Simulation summary

| formula | symmetry | functional | remark | net spin moment [μ_B/atom] |
|---|---|---|---|---|
| Ba4Ti2O9 | P4/nmm | r²SCAN+rVV10 | - | 0.00 |
| TaMoSbTe3 | Pmn21 | r²SCAN+D4 | - | 0.00 |
| Li17MnN6 | Pmm2 | r2SCAN | the magnetic order is undecided | 0.17 |
| Co5Li4Ge3O16 | P2 | r²SCAN+U | - | 0.00 |
| LiHf2S3 | Fddd | r2SCAN | - | 0.00 |
| antiperovskite InCo3N | - | r2SCAN | - | 0.66 |
| KNbO3 | P2/c | r2SCAN | - | 0.00 |
| monoclinic BaCO3 | P21/m | r2SCAN | - | 0.00 |